{"compound": "initially bare amorphous Al2O3, after adsorbing 0.9 HBr per nm²", "system": "1.11 nm² cell", "method": "r²SCAN+rVV10", "remark": "a rebuilt layer, which a real surface needn't reach; one patch of a glass that a learned potential made", "avg. Bader partial charge prior to modification, surface Al binding 1 added Br [e]": 2.56, "mean net atomic charge (Bader) after modification, surface Al with 1 added Br neighbors [e]": 2.54, "mean d(Al–O) of intact back bonds, pre-modification, surface Al receiving 1 added Br [angstrom]": 1.725, "dbb(Al–O), mean over intact back bonds, after modification, surface Al bonded to 1 added Br [angstrom]": 1.771}
{"compound": "pristine monoclinic WO3(001) slab after adding 1.8 HCl per nm² as adsorbate", "system": "1.08 nm² supercell", "method": "r²SCAN+rVV10", "avg. Bader partial charge prior to modification, surface W binding 1 added Cl [e]": 3.12, "mean net atomic charge (Bader) after modification, surface W with 1 added Cl neighbors [e]": 3.10, "mean d(W–O) of intact back bonds, pre-modification, surface W receiving 1 added Cl [angstrom]": 1.929, "dbb(W–O), mean over intact back bonds, after modification, surface W bonded to 1 added Cl [angstrom]": 1.908}
{"compound": "NiAl(110) + 13.0 S/nm² (adsorbed on the bare surface)", "system": "0.92 nm² supercell", "method": "r²SCAN+rVV10", "remark": "a rebuilt layer, which a real surface needn't reach; r2SCAN+rVV10's magnetism here may be an artefact", "avg. Bader partial charge prior to modification, surface Al binding 1 added S [e]": 1.68, "mean net atomic charge (Bader) after modification, surface Al with 1 added S neighbors [e]": 1.97, "mean d(Al–Ni) of intact back bonds, pre-modification, surface Al receiving 1 added S [angstrom]": 2.498, "dbb(Al–Ni), mean over intact back bonds, after modification, surface Al bonded to 1 added S [angstrom]": 2.462}
{"compound": "Al(100) slab, initially bare, with N surface coverage of 0.8 atoms per square nanometre", "system": "1.27 nm² supercell", "method": "r²SCAN+rVV10", "remark": "a rebuilt layer, which a real surface needn't reach", "avg. Bader partial charge prior to modification, surface Al binding 1 added N [e]": 0.00, "mean net atomic charge (Bader) after modification, surface Al with 1 added N neighbors [e]": 0.77, "dbb(Al–Al), mean over intact back bonds, before modification, surface Al bonded to 1 added N [angstrom]": 2.839, "mean interatomic distance along intact Al–Al back bonds in the modified surface, for surface Al binding 1 added N [angstrom]": 2.880}
{"compound": "initially bare Si(111), with adatoms and rest atoms (2×2), after adsorbing 3.9 HF per nm²", "system": "1.53 nm² cell", "method": "r²SCAN+rVV10", "remark": "a rebuilt layer, which a real surface needn't reach", "avg. Bader partial charge prior to modification, surface Si binding 1 added H [e]": 0.11, "mean net atomic charge (Bader) after modification, surface Si with 1 added H neighbors [e]": 0.72, "dbb(Si–Si), mean over intact back bonds, before modification, surface Si bonded to 1 added H [angstrom]": 2.376, "mean interatomic distance along intact Si–Si back bonds in the modified surface, for surface Si binding 1 added H [angstrom]": 2.353}
{"compound": "Au(111) slab, initially bare, with O surface coverage of 13.7 atoms per square nanometre", "system": "0.87 nm² supercell", "method": "r²SCAN+rVV10", "remark": "a rebuilt layer, which a real surface needn't reach", "Bader charge before modification (mean), lifted surface Au bonded to 4 added O [e]": -0.03, "⟨q_Bader⟩ after modification, lifted surface Au bonded to 4 added O [e]": 1.16, "average length of the intact Au–Au back bonds before surface modification, for a lifted surface Au that binds 4 added O [angstrom]": 2.899, "⟨d_Au–Au⟩ of intact back bonds on the modified surface (lifted surface Au bearing 4 added O) [angstrom]": 3.124}
{"compound": "TiSi2(C54)(001), rearranged from the bare surface, at 15.3 adsorbed S per nm²", "system": "1.57 nm² supercell", "method": "r²SCAN+rVV10", "remark": "a rebuilt layer, which a real surface needn't reach", "Bader charge before modification (mean), lifted surface Si bonded to 4 added S [e]": -0.59, "⟨q_Bader⟩ after modification, lifted surface Si bonded to 4 added S [e]": 2.70}
{"compound": "rearranged clean β-Si3N4(0001) + 18.7 H(ads) per nm²", "system": "1.50 nm² supercell", "method": "r²SCAN+rVV10", "remark": "a rebuilt layer, which a real surface needn't reach", "Bader charge before modification (mean), lifted surface Si bonded to 3 added H [e]": 3.11, "⟨q_Bader⟩ after modification, lifted surface Si bonded to 3 added H [e]": 2.91, "mean bond length before surface treatment for the retained back bonds to nitrogen of a lifted surface silicon atom binding 3 added H [angstrom]": 1.745, "d_avg of uncleaved silicon–nitrogen back bonds once the surface is modified (lifted surface Si carrying 3 added H) [angstrom]": 1.720}